Crystal & Case & Functional & Remark & Reaction enthalpy at 298 K [eV] \\
\hline
reaction IrH(PF3)4(g) + 5/2 [AlCl3]2(g) + 13 H2(g) → IrAl(s) + 4 AlF3(g) + 15 HCl(g) + 4 PH3(g) & - & CCSD(T) with measured sublimation enthalpies and rev-vdW-DF2's formation energy of the solid & - & 9.27 \\
reaction MoH2Cp2(g) + 10 H2O(g) → Mo(s) + 10 CO(g) + 16 H2(g) & - & CCSD(T) with measured sublimation enthalpies & - & 10.69 \\
reaction Ru(dmpd)2(g) + 3 CH3CH2OH(g) → Ru(s) + 3 CH3CHO(g) + 7 C2H4(g) & dmpd: 2,4-dimethylpentadienyl & ωB97M-V with measured sublimation enthalpies & this method missed its lab check & 4.12 \\
the reaction 2 Co(acac)3(g) + 9 Al(CH3)3(g) → Co2Al9(s) + 1/2 CH3CHCH2(g) + 27/2 C2H4(g) + 12 CO(g) + 33/2 CH4(g) & acac: acetylacetonate & ωB97M-V with measured sublimation enthalpies and rev-vdW-DF2's formation energy of the solid & this method missed its lab check & 7.93 \\
reaction of gaseous W(CO)$_6$ with 4 SiH$_3$Cl(g) to give solid WSi$_2$, 2 SiCl$_2$(g), 6 CO(g) and 6 H$_2$(g) & - & ωB97M(2) with measured sublimation enthalpies and rev-vdW-DF2's formation energy of the solid & the same calculation in ωB97M-V missed its lab check & 5.00 \\
reaction Ir(acac)(CO)2(g) + 4 Al(CH3)3(g) → IrAl3(s) + AlH2(acac)(g) + 4 C2H2(g) + 2 CO(g) + 5 H2(g) + 4 CH4(g) & acac: acetylacetonate & ωB97M-V with measured sublimation enthalpies and rev-vdW-DF2's formation energy of the solid & this method missed its lab check & 6.34 \\
the reaction TiCl4(g) + Si2Cl6(g) + 5 H2(g) → TiSi2(s) + 10 HCl(g) & - & CCSD(T) with measured sublimation enthalpies and rev-vdW-DF2's formation energy of the solid & - & 6.56 \\
the reaction NiCl2(g) + 15/4 SiH3Cl(g) → NiSi2(s) + 1/2 SiCl4(g) + 5/4 SiHCl3(g) + 5 H2(g) & - & CCSD(T) with measured sublimation enthalpies and rev-vdW-DF2's formation energy of the solid & - & -4.73 \\